Calculated properties

rev-vdW-DF2 run on Cl migration toward the Si/Ti-terminated (0001) face of Ti5Si3 from just beneath it, 2.1 Cl atoms/nm², from the lowest-energy site at a depth of 2.15–4.3 Å to the lowest-energy site within 2.15 Å below the surface (remark: not checked against measurements) finished: effective barrier for the overall process, ZPE not included = 3.25 eV, barrier zero-point correction ΔZPE = -0.01 eV, pre-exponential factor at 300 °C = 4.6e+12 s⁻¹
RPBE run on Si(001) surface covered with SiO2, Si dangling bond (backed by three Si, a centre of the Pb family) near the interface, 0.9 Å into the Si from interface 1, total charge 0, reaction: Si-F + H2O → Si-OH + HF (remark: one path at one site in one model; the reactants have a lower arrangement; not checked against measurements) finished: E_IS − [E(neutral passivated site) + E(H2O, gas)] = 0.97 eV
HSE06 run on cubic boron nitride (F-43m), Cu-on-B substitution, charge state -1, 1 unpaired electron (remark: rough, as its electronic state depends on the k-points; the force constants are rough) finished: minimum principal value of the onsite force-constant tensor Φ_ii of the copper atom = 18.9 eV/Å², on-site IFC of Cu (intermediate axis) = 31.4 eV/Å², on-site spring constant k_max of copper in the direction of greatest stiffness = 32.2 eV/Å²
rev-vdW-DF2 run on RhCl3* → RhCl2* + Cl* on Rh(111) already carrying 9.9 × 10¹⁴ CO/cm², periodic surface cell of 1.01 square nanometres (remark: this method missed its lab check on clean surfaces' barriers; the clean surface's value is doubtful) finished: change in transition-state energy from the clean surface, with both energies relative to the gas = 3.18 eV
PBE0-D4//rev-vdW-DF2 run on solid V(C8H11)2 (C8H11 has SMILES CC1(C)C=C[CH-]C=C1), crystal of discrete molecules packed in P21/c, 4 f.u. in the primitive cell (remark: the same calculation in rev-vdW-DF2 missed its lab check on differences between like compounds) finished: static sublimation energy without vibrational contributions = 79.1 kJ/mol, estimated sublimation enthalpy ΔH_sub at 298 K (static ΔE_sub − 2RT) = 74.1 kJ/mol, D4 term of the sublimation energy excluding zero-point and thermal effects = 95.1 kJ/mol
r2SCAN run on zinc-blende GaAs (F-43m), B on Ga's site next to O on As's site, charge -1, Cs symmetry, local vibrational mode: the 4th highest of 4 finished: mode frequency (harmonic) = 377 1/cm, harmonic local-mode frequency with boron-10 substituted for the defect's boron-11 atom = 387 1/cm, harmonic wavenumber after ¹⁶O → ¹⁸O isotopic substitution of the defect's oxygen = 371 1/cm
PBEsol ΔSCF on r2SCAN+rVV10 geometries run on clean MgO(100), Ta atom (bonded to 5 Cl, and to O of the surface) of intact adsorbed TaCl5, adsorbed at an areal density of 0.71/nm² (remark: its lab check passed, but had no case like this; its calibration, in a metal, may not carry over; a bond of the surface opens; less sure, as electrons probably drifted into a level that the hole pulls down; less sure for a transition metal in a compound) finished: Ta 4f7/2 BE (vs. E_vac of the adsorbate-free surface, one-point calibration to experiment) = 30.64 eV
RPBE at r2SCAN's lattice run on zinc-blende SiGe (F-43m), B on Ge's site next to P on Ge's site, an ordered alloy, charge 0, Cs symmetry finished: ⟨d(B–Si)⟩ (defect B, 4 neighbors, 64-site cell, 1 k-point) = 2.092 Å, ⟨d(P–Si)⟩ (defect P, 4 neighbors, 64-site cell, 1 k-point) = 2.379 Å
r2SCAN-D4//ωB97X-D3(BJ) run on gaseous MgCp(SiMe3), name: (cyclopentadienyl)(trimethylsilyl)magnesium (remark: not checked against measurements; the ion is at best metastable) finished: adiabatic EA = 0.12 eV, vertical photodetachment energy of the anion = 0.61 eV
r2SCAN run on anatase-phase TiO2 (space group I41/amd) with 1.56% of the Ti atoms replaced by Sb (4.6×10²⁰ cm⁻³), periodic dopants in the neutral charge state, lattice vectors of the r2SCAN-relaxed undoped host, spin-orbit effects omitted (remark: the same calculation in HSE06 missed its lab check) finished: calculated ΔE_g (undoped host, same electron density, jellium background) = 0.021 eV, optical effective mass m*_opt of the dopant-free host with as many extra electrons and a uniform neutralizing background = 0.773 mₑ, unscreened ħω_p (undoped host, same electron count, jellium background) = 0.903 eV
r2SCAN run on 2H-molybdenum disulphide (#194), rhenium-on-molybdenum substitution complexed with a chlorine-on-sulfur substitution (ReMo–ClS), 2H structure, lattice parameters fixed at measured values, net charge 0 (remark: such values missed their lab check, which had only other elements) finished: average initial-state S 2p core-level shift (CLS, binding-energy scale) from pristine bulk for 2 atoms in the shell 2.5 Å from the defect center, lower in value of the shell's 2 environments = 0.09 eV, S 2p BE shift vs. defect-free bulk in the initial-state approximation (single atom 2.5 Å from the defect centre, higher-valued of 2 environments at this distance) = 0.19 eV, Mo 3d binding-energy shift from the defect-free crystal in the initial-state approximation (average of 2 atoms 2.5 Å from the defect center) = 0.14 eV, Mo 3d binding-energy shift from the defect-free crystal in the initial-state approximation (average of 2 atoms 3.4 Å from the defect center) = 0.01 eV, S 2p binding-energy shift from the defect-free crystal in the initial-state approximation (average of 2 atoms 3.6 Å from the defect center) = 0.08 eV, S 2p binding-energy shift from the defect-free crystal in the initial-state approximation (average of 2 atoms 4.0 Å from the defect center) = 0.05 eV
HSE06 run on β-Ga2O3 (C2/m), Al on Ga's site next to Fe on Ga's site, charge 0, spin 5/2, on the Ga site with 6 O at a mean 2.00 Å and the Ga site with 6 O at a mean 2.00 Å, about C1 symmetry, nucleus: O with 2 Ga at 1.83 Å and 1 Fe at 1.96 Å, 1.96 Å from the atom with the most spin finished: ¹⁷O HFC principal value A_ii (lowest in magnitude) = -12.4 MHz, ¹⁷O A-tensor eigenvalue of intermediate magnitude = -15.2 MHz, oxygen-17 hyperfine interaction tensor eigenvalue farthest from zero = -19.7 MHz, core-polarisation term of the isotropic ¹⁷O HFCC = 2.71 MHz
rev-vdW-DF2 run on N-terminated ε-TaN(10-11) with one Ta atom 3.3 Å below the surface replaced by Hf finished: height h of Hf above the top atoms of the bare surface = -3.31 Å, Hf offset from the lattice site = 0.01 Å, shortest Hf–N distance = 2.09 Å, shortest Hf–Ta distance = 2.88 Å, Bader charge of the hafnium atom = 1.53 e, maximum host-atom displacement Δr_max = 0.05 Å
r2SCAN run on amorphous multicomponent oxide with In, Ga and Zn cations in a mole ratio of 3:1:1, O atom (bonded to 4 In at 2.15 to 2.34 Å), melt-quench model no. 6, without defects (remark: such values missed their lab check; a learned potential made the glass) finished: oxygen-17 quadrupolar coupling C_Q = 3.78 MHz, quadrupolar asymmetry = 0.43
r2SCAN with a full core hole run on amorphous multicomponent oxide with In, Ga and Zn cations in a mole ratio of 2:1:3, O atom (neighbours Zn at 1.90 Å (which has 4 O), Zn at 1.92 Å (4 O), Zn at 1.99 Å (4 O), In at 2.19 Å (5 O)), no defects, quench #7, broadening = 1 eV, energy calibrated to expt. ZnO peak (remark: not checked against measurements; a learned potential made the glass) finished: maximum cross section σ_max of the sole O K-edge absorption peak = 1.20 Mb
HSE06 on r2SCAN geometries run on amorphous gallium-zinc oxide (2:1 Ga:Zn), O atom (bonded to 2 Ga and 2 Zn at 1.85 to 2.11 Å), melt-quench model no. 7, without defects (remark: such values missed their lab check; a learned potential made the glass) finished: oxygen-17 quadrupolar coupling C_Q = 3.31 MHz
r2SCAN run on 3C-silicon carbide (#216), silicon self-interstitial (Si(i)), total spin moment of 0 μB in the +4 charge state and 1 μB in the +3 charge state (remark: depends on the cell's size; this method missed its lab check) finished: ε(4+/3+) − E_v = 0.98 eV, E_c − ε(4+/3+) = 0.74 eV
r2SCAN run on diamond-cubic germanium (#227), tellurium at a substitutional site (TeGe), most stable configuration of each charge state finished: isotropic elastic dipole in charge state +2 with the Fermi level at the VBM (positive for lattice expansion) = 8.6 eV
r2SCAN run on Ge vacancy near the SiO2/Si0.5Ge0.5(001) interface (Si0.5Ge0.5 strained to Si), at a depth of 3.7 Å in the Si0.5Ge0.5 from interface 1, with 1 Ge + 3 Si as nearest neighbors (remark: one site in one model; shallow levels aren't counted) finished: thermodynamically stable charge state for E_F at the Si0.5Ge0.5 valence band maximum = 0.00 e, stable defect charge state at E_F = E_C of Si0.5Ge0.5 = -1 e
HSE06-D3(BJ)//r2SCAN+rVV10 with a ωB97M-V cluster correction run on β-Si3N4(0001) with surface Si-H and NH densities of 6.0 and 6.0 nm⁻², etch step (*N)2(*NH)SiH + HF(g) + H2O(g) → (*N)(*NH)SiHF + *NH + H2O(g) (HF breaking the Si-N back bond (to *N), with H2O as the proton's relay), lateral cell size: 1.50 nm² (remark: not checked against measurements) finished: combined adsorption energy E_ads of both molecules in the pre-reaction complex (negative if favourable) = -0.90 eV, energy of reaction for infinitely separated reactants and products = 0.01 eV, E(adsorbed products) − E(separated reactants) = -0.30 eV
r2SCAN run on an extra Ti atom in amorphous HfSiO4, mean over cells' lowest sites (remark: not checked against measurements; a learned potential made the glass) finished: ε(4+/3+) − E_v = 1.87 eV, ε(3+/2+) − E_v = 2.58 eV, ε(2+/0) − E_v = 3.56 eV
r2SCAN on r2SCAN+rVV10 geometries run on bare (111)-oriented nickel surface, surface Ni atom (bonded to 9 Ni, and to O and C of the adsorbate; 0.1 Å above the adsorbate-free surface's top heavy atom) beside the adsorbed product of the step CoCp(CO)2 → Co(C5H5)(CO)* + CO*, adsorbed at an areal density of 1.20/nm² (remark: the product may have lower forms) finished: net Bader charge of the nickel atom in the ground state = 0.20 e, Bader charge on Ni in the core-hole state, including the charge of the hole = 0.31 e, Ni local magnetic moment (spin part, ground state) = 0.73 μB, local spin moment of Ni in the presence of the core hole = -0.04 μB
HSE06 run on F on O's site in amorphous InGaZnO4 of low density (4.75 g/cm³), at an O site originally bonded to Ga at 1.88 Å, In at 2.10 Å, In at 2.22 Å, Zn at 2.47 Å (remark: a learned potential made the glass; not checked against measurements; one site in one model; may include the glass's own relaxation; includes a lasting rearrangement of the glass; a lower form of another sort isn't counted) finished: E_c − ε(+/-) = -0.09 eV
LDA run on Pca21 Hf0.5Zr0.5O2 with Se replacing 1.56% of the anions, zero stress, one Hf16Zr16O63Se SQS supercell, coherent switching path through the t-phase (remark: not checked against measurements; the tetragonal structure is distorted) finished: polarization switching barrier = 72.7 meV per formula unit, energy of the polarization-reversed state with respect to the starting state, for a fixed dopant arrangement = 3.7 meV per formula unit, half of the polarisation reversal 2P_s along the c-axis = 57.2 μC/cm²
RPBE//r2SCAN+rVV10 run on Si(111) with a single hydrogen atom chemisorbed on each first-layer silicon atom, etch step (*Si)3Si(OCH3) + HF(g) → (*Si)2SiF(OCH3) + *SiH (HF breaking the Si-Si back bond), lateral cell size: 1.15 nm² (remark: not checked against measurements) finished: reactant adsorption energy (negative if bound) = -0.18 eV, product energy relative to the separated reactants = -0.03 eV
RPBE run on Th interface diffusion at the Ir(111) ∥ α-Al2O3(0001) CSL interface (Al-terminated), commensurate 3:1 interface supercell, rotated 30°, Al2O3 strained -1.1%/-1.1% (remark: the same calculation in r2SCAN missed its lab check; an idealized interface; the cell's two interfaces act on each other across the thin layer) finished: Q = E_f + E_m along [-101] (E_f = 0 if no defect must form) = 2.72 eV, Q = E_f + E_m along [1-21] (E_f = 0 if no defect must form) = 2.72 eV, minimum activation energy over directions, referenced to bulk diffusion = -0.14 eV, activation enthalpy of s·δ·D_gb relative to volume diffusion, lowest-energy direction = -3.20 eV
PBEsol ΔSCF on r2SCAN+rVV10 geometries run on bare (110)-oriented tungsten surface, surface W atom (bonded to 10 W, and to 2 F of the adsorbate; 0.1 Å above the adsorbate-free surface's top heavy atom; one of 2 alike) beside reacted SF4 (split into S (on W) and 4 × F (on W)), adsorbed at an areal density of 0.88/nm² (remark: its lab check passed, but had no case like this; other products may be lower) finished: W 4f7/2 core-level binding energy relative to E_F (calibrated against one experimental peak) = 31.53 eV, W 4f7/2 relative binding energy (substrate line set to zero) = 0.13 eV
RPBE//r2SCAN+rVV10 run on fluorinated rutile SnO2(110), with 9.3 F per nm², reaction Sn* + F* + Ga(NMe2)3(g) → Sn(NMe2)* + GaF(NMe2)2(g) at a top Sn atom (originally bonded to 5 O and 1 F), 1.29 nm² cell (remark: not checked against measurements; a ligand is more a radical than an anion; electrons also move or pair; its electronic state is in doubt; sensitive to the slab's thickness) finished: ligand-uptake reaction energy = -0.83 eV
ωB97M-V/SMD//B3LYP-D4 run on intermediate 1 for Si-N cleavage of SiF3-NHSiH3 (Si3N4 cluster model) by HF in aqueous solution, 4 further explicit waters, etchant at 1 mol/L, associative path; at this point: adduct finished: Wiberg bond index of the Si–N bond to the leaving group = 0.75, IAO atomic charge at the Si centre = 2.00 e, intrinsic atomic orbital (IAO) charge of the departing nitrogen = -1.19 e
G0W0@ωB97X-D3(BJ)//ωB97X-D3(BJ) run on gaseous ZnEt(SMe), name: ethyl(methanethiolato)zinc finished: IE of occupied level 1, numbered from the top with degenerate levels merged = 8.8 eV
harmonic transition-state theory on rev-vdW-DF2 run on Cl transfer from adsorbed Al(CH3CH(CH2)CH3)3Cl to the Al-terminated RuAl(100) surface to leave adsorbed Al(CH3CH(CH2)CH3)3 (remark: this method missed its lab check on barriers) finished: common logarithm of the rate constant of the back reaction in s⁻¹ per site, at 300 °C and unit coverages = 4.8
r2SCAN on PBEsol geometries run on cobalt monosilicide (CoSi) (#198), randomly distributed C interstitials, 6.2 per 100 host sites, ferromagnetic initial configuration (remark: the interstitials may not be on their most stable site; a cell changed shape, which a film might not allow; not fully relaxed; this functional tends to overestimate metals' moments) finished: electronic density of states at the Fermi energy, N(E_F) = 0.31 states/(eV atom)